First-principles data

Calculations on the (101) surface of LaIn2Br5 (Pnma) with r2SCAN meta-GGA yield an ionization potential of 5.84 eV.

With r²SCAN+rVV10, we obtain for the CuK2P(100) surface (Cmcm) an ionization potential of 1.56 eV.

Calculations on the BaGe2(001) surface (Pnma) with r2SCAN meta-GGA yield an ionization potential of 3.18 eV.

With r²SCAN+rVV10, we obtain for the TaCuF6(01-12) surface (R-3) an ionization potential of 5.13 eV.

With r2SCAN meta-GGA, we obtain for the Ho2O2Se(103) surface (I4/mmm) (remark: 4f levels left out) an ionization potential of 4.30 eV.

With r2SCAN meta-GGA, we obtain for the TaLiO2(0001) surface (P63/mmc) an ionization potential of 1.60 eV.

Calculations on the CaO3(100) surface (Aea2) with r2SCAN meta-GGA yield an ionization potential of 4.89 eV.

Calculations on the (010) surface of YAlSe3 (Ama2) with r²SCAN+rVV10 yield an ionization potential of 6.70 eV.

Calculations on the (001) surface of CdSnSbP (I212121) with r²SCAN+rVV10 yield an ionization potential of 5.08 eV.

With r²SCAN+rVV10, we obtain for the (110) surface of NaAlTe2 (I4/mcm) an ionization potential of 4.11 eV.

Calculations on the BaLi2SiS4(100) surface (I-42m) with r2SCAN meta-GGA yield an ionization potential of 6.28 eV.

Calculations on the ordered AgI1.5Cl0.5(010) surface (P-1) with r²SCAN+rVV10 yield an ionization potential of 6.35 eV.

With r²SCAN+rVV10, we obtain for the (20-1) surface of K2Pb2Se3 (C2/c) an ionization potential of 4.51 eV.

With r2SCAN meta-GGA, we obtain for the (10-1) surface of Li3FeSi2O7 (P21) an ionization potential of 6.68 eV.